{"compound": "AuAlSe2", "space_group": "R-3m", "method": "rev-vdW-DF2", "electron effective mass [mₑ]": 0.14}
{"compound": "LaHI2", "space_group": "R3m", "method": "mTASK", "electron effective mass [mₑ]": 2.32}
{"compound": "Pb2Cd6Se7S", "space_group": "Cm", "system": "on the lattice of Pb2Sn6Se7S", "method": "r2SCAN", "electron effective mass [mₑ]": 0.27}
{"compound": "MgMnF6", "space_group": "P312", "method": "AM05", "remark": "doubtful", "electron effective mass [mₑ]": 5.03}
{"compound": "NaSbSeTe", "space_group": "R3m", "method": "PBEsol", "electron effective mass [mₑ]": 0.14}
{"compound": "BiSbTe3", "system": "2D sheet", "method": "PBEsol", "electron effective mass [mₑ]": 0.09}
{"compound": "C7H8S", "space_group": "P2_1", "method": "r2SCAN+rVV10", "electron effective mass [mₑ]": 1.32}
{"compound": "RbVOBr4", "space_group": "C2", "method": "r2SCAN+D3(BJ)", "remark": "doubtful", "electron effective mass [mₑ]": 3.25}